First-principles data

At the r2SCAN meta-GGA level, a neutral S vacancy in Cu5Sn2S7 [C2] (site 4c at 0.15 0.23 0.94, S-rich) shows a formation energy of 1.55 eV. At the r2SCAN meta-GGA level, neutral V_Pd in Pd₅Ga₃ [Pbam] (Pd-rich environment, lattice site 4h, frac. coords 0.19 0.6 0.5) shows a formation energy of 1.30 eV. According to r²SCAN+rVV10, neutral V_Ba in Ba₃SnP₃ [P2₁/c] (Wyckoff 4e, x = 0.23, y = 0.57, z = 0.2, barium-rich growth conditions) has a formation energy of 3.57 eV. At the r2SCAN meta-GGA level, a neutral Ru vacancy in Mg2Ru5B4 [Pbam] (site 4h at 0.11 0.74 0.5, Ru-rich) shows a formation energy of 2.15 eV. According to r2SCAN meta-GGA, neutral V_F in Sr₃SeF₃ [R-3] (F-rich limit) has a formation energy of 6.45 eV. According to r2SCAN meta-GGA, neutral V_O in Li₃NbO₄ [I-43m] (Wyckoff 8c, x = 0.11, y = 0.11, z = 0.11, oxygen-rich) has a formation energy of 6.00 eV. At the r2SCAN meta-GGA level, neutral Vac_Co in VCoSi [Pnma] (Co-rich limit) shows a formation energy of 2.02 eV. At the r2SCAN meta-GGA level, neutral V_B in BaB₄O₇ [Pnma] (lattice site 8d, (x, y, z) = (0.16, 0.0, 0.72), μ_B at the B-rich limit) shows a formation energy of 9.42 eV. At the r2SCAN meta-GGA level, neutral V_O in fluorite ZrO₂ (O-rich limit) shows a formation energy of 6.14 eV. According to r2SCAN meta-GGA, neutral V_As in Sr₃Cu₂Cd₂As₄ [P-3m1] (Wyckoff position 2d (1/3, 2/3, 0.38), As-rich conditions) has a formation energy of 2.68 eV. According to r²SCAN+rVV10, neutral V_Mg in MgNi₂Bi₄ [Cmcm] (Mg-rich limit) has a formation energy of 1.22 eV. According to r2SCAN meta-GGA, a neutral Zr vacancy in Zr4TaN4 [I4/m] (Zr-rich) has a formation energy of 3.59 eV. At the r²SCAN+rVV10 level, neutral V_Ge in GeSiS₃ [P2₁/c] (Ge-rich limit) shows a formation energy of 1.69 eV. At the r2SCAN meta-GGA level, a neutral Sn vacancy in MoSn2 [P6222] (site 6f at 0.5 0 0.4, Sn-rich) shows a formation energy of 2.56 eV. At the r2SCAN meta-GGA level, neutral V_Sb in SrMnSbF [P4/nmm] (Sb-rich limit) shows a formation energy of 2.99 eV. At the r2SCAN meta-GGA level, a neutral Rh vacancy in VRhAs [Pnma] (Rh-rich) shows a formation energy of 1.51 eV.